Simulation summary

With r2SCAN+SOC, we obtain for a neutral vacancy on the Cu sublattice (V_Cu) in Pt₂CuGa (I4/mmm) (supercell size: 32 atoms, reference: pure elements) an energy of formation of 0.54 eV.
With rVV10, we obtain for a neutral H interstitial defect (Hᵢ) in Ge₂OF₄ (Cc) (supercell size: 28 atoms, reference: pure elements) an energy of formation of 0.34 eV.
Calculations on a neutral F interstitial defect (Fᵢ) in Li₆AsSb (P6̄m2) (supercell size: 24 atoms, reference: pure elements) with WC (remark: doubtful: it includes the strain energy of another functional's geometry) yield an energy of formation of -3.94 eV.
With DFT-r2SCAN, we obtain for a neutral vacancy on the N sublattice (V_N) (next to 1 In, 1 Sc and 4 Y) in Y₂ScInN₄ (Cmmm) (supercell size: 32 atoms, reference: pure elements) an energy of formation of 3.53 eV.
Calculations on a neutral As interstitial (Asᵢ) in MgRuAs (Pnma) (supercell size: 24 atoms, reference: pure elements) with r2SCAN-L (remark: doubtful: it includes the strain energy of another functional's geometry) yield an energy of formation of 3.10 eV.
With DFT-PBEsol, we obtain for a neutral Ga-on-Sb antisite defect (Ga_Sb) (4-fold site) in Ba₂Pd₄GaSb₃ (P4̄m2) (supercell size: 30 atoms, reference: pure elements) an energy of formation of 0.42 eV.
With DFT-PBEsol, we obtain for a neutral vacancy on the Se sublattice (V_Se) in Cs₂SeS₂ (Cmc2₁) (supercell size: 40 atoms, reference: pure elements) an energy of formation of 0.83 eV.
With PET-OMat-S (machine-learned potential), we obtain for a neutral vacancy on the As sublattice (V_As) (site 3 of 5) in Ga₄BAs₅ (R3m) (supercell size: 70 atoms, reference: pure elements) an energy of formation of 2.46 eV.
Calculations on a neutral vacancy on the As sublattice (V_As) (site 2 of 2) in In₃PAsSb (Pm) (supercell size: 24 atoms, reference: pure elements) with DFT-PBEsol yield an energy of formation of 2.03 eV.
Calculations on a neutral Co-on-Fe antisite defect (Co_Fe) (site 1 of 2) in Fe₃Co₄ (I4/mmm) (35-atom simulation cell, Fe-rich chemical potentials) with r2SCAN+rVV10 (remark: doubtful: it includes the strain energy of another functional's geometry) yield an energy of formation of 0.96 eV.
With vdW-DF-C09, we obtain for a neutral vacancy on the Al sublattice (V_Al) in SrAl₂Te₄ (I422) (supercell size: 28 atoms, reference: pure elements) (remark: doubtful: it includes the strain energy of another functional's geometry) an energy of formation of 3.13 eV.
With SevenNet-l3i5 (machine-learned potential), we obtain for a neutral vacancy on the Nb sublattice (V_Nb) in K₂NbCl₆ (P4/mnc) (supercell size: 36 atoms, reference: pure elements) an energy of formation of 5.10 eV.
With DFT-HSE06, we obtain for a neutral Y-on-Ca antisite defect (Y_Ca) in CaYAgIn (F4̄3m) (supercell size: 32 atoms, reference: pure elements) (remark: doubtful: it includes the strain energy of another functional's geometry) an energy of formation of -0.39 eV.
With DFT (LDA), we obtain for a neutral vacancy on the S sublattice (V_S) (site 1 of 3) in Cd₂Zn₂S₃Te (Pm) (supercell size: 32 atoms, reference: pure elements) (remark: doubtful: it includes the strain energy of another functional's geometry) an energy of formation of 3.87 eV.
Calculations on a neutral Ga-on-In antisite defect (Ga_In) (site 1 of 4) in In₄Ga₄Se₅Te₃ (Pm) (supercell size: 32 atoms, reference: pure elements) with HSE06+D3(BJ) (remark: doubtful: it includes the strain energy of another functional's geometry) yield an energy of formation of -0.02 eV.
Calculations on a neutral vacancy on the C sublattice (V_C) (next to 6 Ti) in Ti₇TaC₄ (R3m) (supercell size: 24 atoms, reference: pure elements) with r2SCAN+SOC (remark: doubtful: it includes the strain energy of another functional's geometry) yield an energy of formation of 3.23 eV.
With MACE-MPA-0 (machine-learned potential), we obtain for a neutral vacancy on the O sublattice (V_O) in Ba₃Bi₄O₁₂ (Im3̄) (supercell size: 38 atoms, reference: pure elements) an energy of formation of 0.92 eV.
With DFT-PBEsol, we obtain for a neutral Nb-on-vanadium antisite defect (Nb_V) (next to 1 V) in Nb₃V₄Sn₂ (P3̄m1) (supercell size: 36 atoms, reference: pure elements) an energy of formation of 0.25 eV.
With DFT (LDA), we obtain for a neutral H interstitial in VMoPt14 (P4/mmm) (32-atom cell, from the pure elements) (remark: doubtful: it includes the strain energy of another functional's geometry) an energy of formation of -0.14 eV.
With DFT (LDA), we obtain for a neutral Zr vacancy in HfZrV4 (F-43m) (24-atom cell, from the pure elements) (remark: doubtful: it includes the strain energy of another functional's geometry) an energy of formation of 4.04 eV.
With optB88-vdW, we obtain for a neutral Ca-on-Sn antisite defect (Ca_Sn) in Ca₂ZnSn (P4/mmm) (supercell size: 32 atoms, reference: pure elements) (remark: doubtful: it includes the strain energy of another functional's geometry) an energy of formation of 1.67 eV.
Calculations on a neutral H interstitial in HfPtGe (P31m) (27-atom cell, from the pure elements) with vdW-DF (remark: doubtful: it includes the strain energy of another functional's geometry) yield an energy of formation of 0.64 eV.
Calculations on a neutral vacancy on the La sublattice (V_La) in LaRhAl₅ (P4/mmm) (supercell size: 28 atoms, reference: pure elements) with r2SCAN+SOC (remark: doubtful: it includes the strain energy of another functional's geometry) yield an energy of formation of 3.33 eV.
With SevenNet-0 (machine-learned potential), we obtain for a neutral Nb-on-Ta antisite defect (Nb_Ta) in TaNb₇ (I4/mmm) (32-atom simulation cell, Ta-rich chemical potentials) an energy of formation of 0.06 eV.
With DFT-HSE06, we obtain for a neutral Hg interstitial (Hgᵢ) in Na₂HgBr₄ (Cmmm) (supercell size: 28 atoms, reference: pure elements) (remark: doubtful: it includes the strain energy of another functional's geometry) an energy of formation of 0.75 eV.
Calculations on a neutral P vacancy (site 1 of 6) in In4P3As (Pm) (32-atom cell, from the pure elements) with SevenNet-l3i5 (machine-learned potential) yield an energy of formation of 2.03 eV.
With r2SCAN+D3(BJ), we obtain for a neutral Si interstitial (Siᵢ) in Na₄BeAlSi₄O₁₂Cl (I4̄) (supercell size: 46 atoms, reference: pure elements) (remark: doubtful: it includes the strain energy of another functional's geometry) an energy of formation of 4.10 eV.
With MACE-MPA-0+D3(BJ) (machine-learned potential), we obtain for a neutral Li interstitial defect (Liᵢ) in Zn₂SSe (Pmm2) (supercell size: 24 atoms, reference: pure elements) an energy of formation of -0.31 eV.
Calculations on a neutral C interstitial (Cᵢ) in Hf₄C₃O (Cmmm) (supercell size: 32 atoms, reference: pure elements) with r2SCAN+SOC (remark: doubtful: it includes the strain energy of another functional's geometry) yield an energy of formation of 3.70 eV.
With r2SCAN+rVV10, we obtain for a neutral O interstitial defect (Oᵢ) in Hf₃SnSe₈ (P2/m) (supercell size: 24 atoms, reference: pure elements) (remark: doubtful: it includes the strain energy of another functional's geometry) an energy of formation of -1.77 eV.
With DFT-PBEsol, we obtain for a neutral Pt vacancy in TaFePt2 (P4/mmm) (32-atom cell, from the pure elements) an energy of formation of 2.88 eV.
Calculations on a neutral Rh-on-Zn antisite defect (Rh_Zn) in CaRhZn (C2/m) (supercell size: 36 atoms, reference: pure elements) with MACE-MPA-0 (machine-learned potential) yield an energy of formation of -0.03 eV.